DFT results

Formula	System	Theory	Remark	abs(E_vac(top face) − E_vac(bottom face)) [eV]
a free-standing (-111) film of 5 cation layers cut from monoclinic (P21/c) HfO2	with 4 HF taken up on each face per 44 Å² cell	PBEsol on r²SCAN+rVV10 geometries	not checked against measurements; sensitive to the arrangement of H	0.00
unsupported 6-cation-layer Hf₀.₅Zr₀.₅O₂ (100) slab cleaved from the centrosymmetric orthorhombic Pbcn phase	orientation given in the axes of a 4.9 × 5.7 × 5.2 Å cell, Hf planes alternating with Zr planes, 2 H₂O per surface, in-plane cell area 30 Å²	PBEsol on r²SCAN+rVV10 geometries	not checked against measurements; sensitive to the arrangement of H	0.00
a free-standing (100) film of 8 cation layers cut from tetragonal (P42/nmc) ZrO2	indexed on a 3.6 × 3.6 × 5.2 Å cell, with 4 H2O taken up on each face per 37 Å² cell	r²SCAN+rVV10	not checked against measurements; some molecules are loosely bound and turn easily; sensitive to the arrangement of H	0.01